Simulation summary

At the r2SCAN on r2SCAN+rVV10 geometries level, a Si atom (in Cl5Si2; bonded to 3 Cl and Si) of reacted Si2Cl6 (split into Cl5Si2 (on As) and Cl (on Ga)) on bare GaAs (110) substrate (areal coverage of 0.74 per square nanometer) (remark: other products may be lower) shows a Bader charge of Si (ground state) of 2.04 e, a Bader charge of Si (with the core hole, counting its charge) of 1.36 e and an adsorbate's gain of Bader electrons with the core hole (which overstates the charge transfer) of 0.40.

At the transition-state theory on r2SCAN+rVV10 level, the reaction NH3(g) + CH3* → NH2* + CH4(g) (exchange with a surface group; the molecule's H atom bonds to the surface group's C atom, and the rest of the molecule stays on the surface) at a surface Ga atom on otherwise clean GaN(10-10) slab with a single Mg atom in the nearest like top site that has no bond to the site (next to an H-covered N atom, in-plane cell area 1.32 nm²) (remark: not checked against measurements) shows a log10 of the rate of crossing the barrier in s⁻¹ (from the gas at 1 Torr, per free site, 700 °C) of 2.2, a log10 of the rate of crossing the barrier in s⁻¹ (from the gas at 1 Torr, per free site, 900 °C) of 2.3, a log10 of the rate of crossing the barrier in s⁻¹ (from the gas at 1 Torr, per free site, 1100 °C) of 2.3, a log10 of the rate constant of crossing the barrier in s⁻¹ (from the adsorbed state, 700 °C) of 5.6, a log10 of the rate constant of crossing the barrier in s⁻¹ (from the adsorbed state, 900 °C) of 6.9 and a log10 of the rate constant of crossing the barrier in s⁻¹ (from the adsorbed state, 1100 °C) of 7.8.

At the r2SCAN on HSE06 geometries level, Hf on the Al site adjacent to Hf on the Al site in alpha-Al2O3 [R-3c] (charge -1, spin 1/2, about Ci symmetry, nucleus: Al with 6 O at 1.83 to 1.99 Å, 3.23 Å from the atom with the most spin, mean of 2 alike) shows a quadrupole coupling eQVzz/h of ²⁷Al of -4.00 MHz and a net spin on the atom (in its Voronoi cell) of 0.006 electrons.

At the r2SCAN molecular dynamics level, the recoil ejection of Hf from the surface of hydroxylated monoclinic HfO2(-111) surface carrying 2.3 terminal and 2.3 bridging OH per nm², modified by F substitution of OH at 3.1 per nm² (kick along the outward normal to the Hf atom, which has 6 Hf-O and 1 Hf-F bonds to the surface and lies 2.01 Å below the highest atom, 1.31 nm² cell at 0 K, one trajectory after a recoil of 24.01 eV, the departing fragment being the kicked atoms with any ligands that hung on them, less any that have broken away) shows a magnetic moment within the departing fragment's atomic spheres (at 10.3 fs) of 0.00 μB, a magnetic moment within the departing fragment's atomic spheres (at 20.8 fs) of 0.00 μB, a magnetic moment within the departing fragment's atomic spheres (at 32.8 fs) of 0.00 μB, a magnetic moment within the departing fragment's atomic spheres (at 46.3 fs) of 0.00 μB, a magnetic moment within the departing fragment's atomic spheres (at 64.3 fs) of 0.00 μB and a magnetic moment within the departing fragment's atomic spheres (at 86.8 fs) of 0.00 μB.